twin boundary on (20-25) in WC-type MoP / DFT-r2SCAN (remark: not checked against measurements) / work of cleaving the perfect crystal on the boundary's planes: 5.26 J/m²
the gas-phase dissociative ionization e⁻ + LaOCl → LaCl⁺ + O + 2 e⁻ / CCSD(T)//ωB97X-D3(BJ) (remark: not checked against measurements) / thermochemical threshold energy at 0 K: 13.45 eV
RhSi [P213], slip by [110] on (001), between atomic planes 1.43 Å apart / PBEsol on r²SCAN geometries (remark: not checked against measurements) / unstable stacking fault energy (relaxed only along the normal): 2277 mJ/m²
freestanding (110)-oriented tetragonal ZrO2 (P42/nmc) thin film with a thickness of 6 cation layers, Miller indices referred to a 3.6 × 3.6 × 5.2 Å cell, 2 NH3 adsorbed per 26 Å² surface cell on each side / one-shot HSE06 on r²SCAN+rVV10 orbitals and geometries (remark: not checked against measurements; it may have no barrier to the lower form; sensitive to the arrangement of H; only metastable; the k-mesh can miss a band edge) / electron affinity (from the bulk band edge, mean of both faces): 0.41 eV
isolated system of one neutral neon atom and one neutral lanthanum atom, lowest-energy state found, with respect to the isolated atoms / scalar-relativistic CCSD(T) (remark: not checked against measurements) / interaction energy (2 Å apart): 2.059 eV / interaction energy (2.2 Å apart): 1.053 eV / interaction energy (2.4 Å apart): 0.540 eV / interaction energy (2.6 Å apart): 0.318 eV / interaction energy (2.8 Å apart): 0.214 eV / interaction energy (3 Å apart): 0.156 eV
the reaction CH2C(CH)OH* → CHC(CH)OH* + H* on Ni(111) / r²SCAN+rVV10//rev-vdW-DF2 (remark: not checked against measurements) / reaction energy (each species adsorbed separately): -0.09 eV
the reaction BNB* → BN* + B* on Ir(111) / r²SCAN+rVV10//rev-vdW-DF2 (remark: not checked against measurements) / reaction energy (each species adsorbed separately): 0.81 eV
self-trapped holes (a peroxide at charge +2) in amorphous In-Ga-Zn oxide (In:Ga:Zn = 2:1:1), mean over sites at the top of the valence band, Fermi level at the conduction band minimum, against the perfect film / HISS (remark: a learned potential made the glass; not checked against measurements, and a related check on crystals missed) / formation energy (charge +2): 3.66 eV
amorphous Ga-Zn-O with Ga:Zn = 1:5, O atom (bonded to 1 Ga and 3 Zn; 3.56 Å from the defect) at an O vacancy (charge 0; the missing O was bonded to 4 Zn; nearest metals Zn at 1.6 Å, Zn at 1.7 Å, Zn at 1.7 Å, Zn at 1.9 Å and Zn at 3.7 Å) / DFT-r2SCAN (remark: not checked against measurements; a learned potential made the glass; with the core hole its sign may differ) / initial-state O 1s binding-energy shift (relative to its element's mean in the defect-free film): 0.48 eV / initial-state O 1s binding-energy shift (relative to the same atom without the defect): 0.00 eV
NaCl-type SnSb, r2SCAN-relaxed structure / r²SCAN + Boltzmann transport with a constant relaxation time (remark: this method missed its lab check on Hall coefficients for a constant mean free path; without dispersion, so weakly bound layers or chains may lie too far apart) / ordinary weak-field Hall coefficient at 295 K (negative if electron-like): -1.79 ×10⁻¹⁰ m³/C
bare Cu(111) surface, Br atom (bonded to 3 Cu of the surface) of reacted SiBr4 (split into Br3Si (on Cu) and Br (on Cu)), 1.14 nm⁻² coverage / r²SCAN ΔSCF on r²SCAN+rVV10 geometries (remark: its lab check passed, but had no case like this; other products may be lower) / core-level Br 3d5/2 binding energy (from the Fermi level, calibrated to one measured line): 68.72 eV
a single Mo adatom on Rh(100) / DFT-PBEsol (remark: the same calculation in r2SCAN+rVV10 missed its lab check on metal adatoms) / adsorption energy from the free atom (negative if bound): -6.458 eV